DFT results

crystal & space group & system & theory & result \\
\hline
trigonal C2 Ge2 Mn3 Ta1 & P3m1 & - & DFT-PBEsol & density of states N(E) averaged over approximately E_F ± 0.2 eV 0.603 states/eV per atom; spin polarization near E_F -21.56 %; G_H 92.31 GPa; E_Hill 240.4 GPa; elastic modulus C11 301.6 GPa; elastic modulus C12 135.1 GPa \\
orthorhombic Ge2 Si1 Sn5 & Cmm2 & - & DFT-PBEsol & density of states N(E) averaged over approximately E_F ± 0.2 eV 0.117 states/eV per atom \\
CuAu & P-3m1 & - & DFT (r2SCAN) & density of states N(E) averaged over approximately E_F ± 0.2 eV 0.297 states/eV per atom; mean Fermi speed 11.18 10⁵ m/s; direction-averaged Drude plasma frequency 8.329 eV; ħω_p,ab 8.862 eV; c-axis Drude plasma frequency 7.145 eV; orientation-averaged ρλ product 8.279 10⁻¹⁶ Ω m² \\
hexagonal Cu1 Ni1 Sb2 Sr2 & P-6m2 & (0001) in-plane biaxial strain of +1.2% & DFT (r2SCAN) & density of states N(E) averaged over approximately E_F ± 0.2 eV 0.615 states/eV per atom; strain energy 3.661 meV per atom; average in-plane stress (tensile positive) 1.754 GPa \\
hexagonal Rh1 Sb1 & P63/mmc & - & DFT (LDA) & density of states N(E) averaged over approximately E_F ± 0.2 eV 0.477 states/eV per atom; mean Fermi speed 7.241 10⁵ m/s \\
Cd4SSeTe2 & Pmm2 & - & DFT-PBEsol & density of states N(E) averaged over approximately E_F ± 0.2 eV 0.236 states/eV per atom \\
tetragonal Ag1 Mg1 Sr4 & P4/mmm & at the lattice parameters of Ca4MgAg & r2SCAN+SOC & density of states N(E) averaged over approximately E_F ± 0.2 eV 0.881 states/eV per atom \\
tetragonal C4 Nb1 V4 & I4/m & - & rMGGAC & density of states N(E) averaged over approximately E_F ± 0.2 eV 0.673 states/eV per atom \\
orthorhombic Mo1 N1 Ti1 & Imma & - & DFT (LDA) & density of states N(E) averaged over approximately E_F ± 0.2 eV 0.606 states/eV per atom \\
orthorhombic Ta2 Ti1 W3 & Amm2 & - & DFT-PBEsol & density of states N(E) averaged over approximately E_F ± 0.2 eV 0.933 states/eV per atom; G_H 86.48 GPa; E_Hill 231.6 GPa; direction-averaged Drude plasma frequency 6.402 eV; orientation-averaged ρλ product 6.745 10⁻¹⁶ Ω m²; VRH Poisson's ratio 0.339 \\
LaCoAl5 & P4/mmm & at 3 GPa & DFT-PBEsol & density of states N(E) averaged over approximately E_F ± 0.2 eV 0.271 states/eV per atom \\
rhombohedral Ga1 La1 Pd1 Zn1 & R3m & - & HISS & density of states N(E) averaged over approximately E_F ± 0.2 eV 0.680 states/eV per atom; mean Fermi speed 4.764 10⁵ m/s \\
hexagonal Cu1 Ni1 Ta1 & P63/mmc & at the lattice parameters of TaIrNi & SCAN+rVV10 & density of states N(E) averaged over approximately E_F ± 0.2 eV 0.640 states/eV per atom; maximum local spin moment 0.000 Bohr magnetons \\
orthorhombic C1 Ge1 Si2 & Fmm2 & - & DFT-PBEsol & density of states N(E) averaged over approximately E_F ± 0.2 eV 0.077 states/eV per atom; G_H 64.74 GPa; E_Hill 163.0 GPa; VRH Poisson's ratio 0.259; theoretical Vickers hardness (H_v, empirical model) 9.776 GPa; speed of sound (longitudinal, polycrystalline) 7.441 km s⁻¹ \\
tetragonal Ge3 Sn1 & P-4m2 & - & optB88-vdW & density of states N(E) averaged over approximately E_F ± 0.2 eV 0.084 states/eV per atom \\
TiPdCu2 & Pmmn & on the lattice of TiPdAu2 & vdW-DF-C09 & density of states N(E) averaged over approximately E_F ± 0.2 eV 0.719 states/eV per atom \\
tetragonal Ga1 Nb2 Ti1 & P4/mmm & - & r2SCAN-L & density of states N(E) averaged over approximately E_F ± 0.2 eV 0.993 states/eV per atom \\
hexagonal Cu1 In1 & P63/mmc & ε = +3% along [1-100], all other strain components zero & r2SCAN+D3(BJ) & density of states N(E) averaged over approximately E_F ± 0.2 eV 0.421 states/eV per atom; mean Fermi speed 10.57 10⁵ m/s; strain energy 5.271 meV per atom; longitudinal stress in uniaxial tension (+) or compression (−) 2.928 GPa \\
hexagonal Al1 In1 Sc4 & P-6m2 & shear strain of +4.5% between the [0001] and [1-100] directions & DFT-PBEsol & density of states N(E) averaged over approximately E_F ± 0.2 eV 1.368 states/eV per atom; strain energy 6.444 meV per atom; σ_shear 2.127 GPa \\
gray As & - & -3% uniaxial strain parallel to [11-20] & rVV10 & density of states N(E) averaged over approximately E_F ± 0.2 eV 0.137 states/eV per atom; strain energy 4.867 meV per atom; longitudinal stress in uniaxial tension (+) or compression (−) -2.087 GPa \\
hexagonal Mg1 Zn3 & P63/mmc & at the lattice parameters of Zn3Al & r2SCAN+SOC & density of states N(E) averaged over approximately E_F ± 0.2 eV 0.282 states/eV per atom \\
La2PtGe3 & Imm2 & on the lattice of La2PtSi3 & TM & density of states N(E) averaged over approximately E_F ± 0.2 eV 0.457 states/eV per atom \\
cubic Al1 Au2 Mg1 & Fm-3m & - & AM05 & density of states N(E) averaged over approximately E_F ± 0.2 eV 0.257 states/eV per atom; mean Fermi speed 13.36 10⁵ m/s \\
orthorhombic Hf1 Nb3 Sn2 & Amm2 & - & LAK & density of states N(E) averaged over approximately E_F ± 0.2 eV 0.635 states/eV per atom \\